First-principles data

B1 burnt lime, P = 20 GPa
functional: PBE+D3(BJ)
calculated band gap: 3.5 eV
experiment: CaO (Fm-3m) at ambient pressure: band gap = 6.9 eV (direct, optical)

diruthenium phosphide (Ru2P) [Fm-3m, cubic]
functional: PET-OMAD-S (machine-learned potential)
bulk modulus: 228 GPa

TiW2 [P-3m1, trigonal]
functional: GGA-PBEsol
resistivity from phonons at 300 K (in the basal plane): 14.03 μΩ cm
resistivity from phonons at 300 K (along c): 15.25 μΩ cm
electron-phonon coupling constant λ: 0.463
electrons' mean free path at 300 K: 5.492 nm

TaMo3 [Pm-3m]
functional: AM05
calculated band gap: 0.0 eV

anatase titanium(IV) oxide, (001) in-plane biaxial strain of +1%
functional: GGA-PBEsol
mean electron mass: 0.56 electron masses
experiment: unstrained TiO2 (anatase, I41/amd): electron mass = 1 m_e (approximate)

TaWNb2 [Fm-3m, cubic]
functional: GGA-PBEsol
density of states within about 0.2 eV of the Fermi level: 1.017 states/eV per atom
mean Fermi velocity: 6.320 10⁵ m/s
shear modulus (Hill average): 59.15 GPa
Young's modulus (Hill average): 162.9 GPa
elastic constant C11: 322.3 GPa
elastic constant C12: 170.8 GPa

Heusler ZrCu2Al [Fm-3m]
functional: r²SCAN
volume: 15 Å³ per atom

LiYSe2 [R-3m, rhombohedral]
functional: GGA-PBEsol
elastic Debye temperature: 286.8 K